amorphous Ga-Zn oxide (Ga:Zn = 1:2), O atom (bonded to 2 Ga and 1 Zn; 2.88 Å from the defect) at an O vacancy (charge +2; the missing O was bonded to 2 Ga and 2 Zn; nearest metals Zn at 2.1 Å, Ga at 2.5 Å, Ga at 2.6 Å, Ga at 2.6 Å and Zn at 2.7 Å) by r²SCAN (remark: not checked against measurements; a learned potential made the glass; without the cell's charged background, about 0.2 eV higher per unit of positive charge; with the core hole its sign may differ) => ΔEB(O 1s, initial state) with respect to the pristine-film O average -0.25 eV, initial-state O 1s core-level binding energy shift relative to the same atom in the defect-free structure -0.23 eV
amorphous indium zinc oxide with an atomic In:Zn ratio of 2:1, O atom (bonded to 2 In and 2 Zn; 2.92 Å from the defect) at an O vacancy (charge 0; the missing O was bonded to 1 In and 2 Zn; nearest metals Zn at 1.7 Å, In at 1.8 Å, Zn at 2.4 Å, In at 3.5 Å and In at 3.5 Å) by r²SCAN (remark: not checked against measurements; a learned potential made the glass; includes a lasting rearrangement of the glass; with the core hole its sign may differ) => ΔEB(O 1s, initial state) with respect to the pristine-film O average 0.33 eV, initial-state O 1s core-level binding energy shift relative to the same atom in the defect-free structure 0.38 eV
amorphous indium zinc oxide with an atomic In:Zn ratio of 5:1, O atom (of a hydroxyl; neighbours Zn at 2.06 Å (which has 4 O), In at 2.21 Å (5 O), In at 2.46 Å (6 O); H at 0.972 Å; 0.97 Å from the defect) at an O vacancy holding two H (charge +2; as one H on metal and a hydroxyl; the missing O was bonded to 3 In; nearest metals In at 2.0 Å, In at 2.1 Å, In at 2.3 Å, Zn at 3.4 Å and In at 3.6 Å) by r²SCAN (remark: not checked against measurements; a learned potential made the glass; without the cell's charged background, about 0.2 eV higher per unit of positive charge; with the core hole its sign may differ) => ΔEB(O 1s, initial state) with respect to the pristine-film O average 1.10 eV, initial-state O 1s core-level binding energy shift relative to the same atom in the defect-free structure 1.93 eV
amorphous multicomponent oxide with In, Ga and Zn cations in a mole ratio of 3:1:1, O atom (bonded to 2 In and 2 Zn; 2.75 Å from the defect) at interstitial H (charge -1; as H on metal; nearest metals Zn at 1.6 Å, In at 1.9 Å, In at 3.0 Å, In at 3.4 Å and In at 3.5 Å) by r²SCAN (remark: not checked against measurements; a learned potential made the glass; usually not the lowest form at this charge; without the cell's charged background, about 0.2 eV higher per unit of positive charge; with the core hole its sign may differ) => ΔEB(O 1s, initial state) with respect to the pristine-film O average 0.37 eV, initial-state O 1s core-level binding energy shift relative to the same atom in the defect-free structure 0.02 eV